Calculated properties

[phonons at Γ and the response to a field (r²SCAN+D3)] AlCaTeBr₃ (space group P3m1), temperature: 300, carriers: holes, doping: 19: static dielectric constant εs (AMSET input) = 6.2, effective polar phonon frequency in energy units = 25 meV
[phonons at Γ and the response to a field (r²SCAN)] Zn₅MgO₆ (space group Cm), temperature: 300, bands: hse06, carriers: electrons, doping: 19: static dielectric constant εs (AMSET input) = 8.4, effective polar phonon frequency in energy units = 71 meV
[phonons at Γ and the response to a field (r²SCAN+rVV10)] KAgCl2 (space group P4/mmm), temperature: 300, carriers: holes, doping: 19: static dielectric constant εs (AMSET input) = 6.4, effective polar phonon frequency in energy units = 20 meV
[phonons at Γ and the response to a field (r²SCAN+rVV10)] Hg3AsS4Cl (space group P63mc), temperature: 300, bands: hse06, carriers: electrons, doping: 19: static dielectric constant εs (AMSET input) = 15.4, effective polar phonon frequency in energy units = 18 meV
[phonons at Γ and the response to a field (r²SCAN+rVV10)] MgNH (space group P4/nmm), temperature: 300, carriers: electrons, doping: 19: static dielectric constant εs (AMSET input) = 6.4, effective polar phonon frequency in energy units = 82 meV
[phonons at Γ and the response to a field (r²SCAN+rVV10)] BeCdGeSe₄ (space group I-4), temperature: 300, carriers: holes, doping: 19: static dielectric constant εs (AMSET input) = 9.4, effective polar phonon frequency in energy units = 25 meV
[phonons at Γ and the response to a field (r²SCAN)] AgSrP (space group P6₃/mmc): static dielectric constant εs (AMSET input) = 21.4, effective polar phonon frequency in energy units = 27 meV
[phonons at Γ and the response to a field (r²SCAN+rVV10)] MoSeS (space group P-6m2), temperature: 300, bands: hse06, carriers: holes, doping: 19: static dielectric constant εs (AMSET input) = 12.7, effective polar phonon frequency in energy units = 36 meV
[phonons at Γ and the response to a field (r²SCAN)] Li6BeO4 (space group Cmcm), temperature: 300, bands: hse06, carriers: holes, doping: 19: static dielectric constant εs (AMSET input) = 7.0, effective polar phonon frequency in energy units = 95 meV
[phonons at Γ and the response to a field (r²SCAN+rVV10)] rhombohedral CsGeCl₃ (space group R3m), temperature: 300, carriers: holes, doping: 18: static dielectric constant εs (AMSET input) = 11.0, effective polar phonon frequency in energy units = 22 meV
[phonons at Γ and the response to a field (r²SCAN)] sulvanite NbCu₃Se₄: static dielectric constant εs (AMSET input) = 7.2, effective polar phonon frequency in energy units = 32 meV
[phonons at Γ and the response to a field (r²SCAN+rVV10)] BeTe (space group P4/nmm), temperature: 300, bands: hse06, carriers: holes, doping: 19: static dielectric constant εs (AMSET input) = 8.6, effective polar phonon frequency in energy units = 51 meV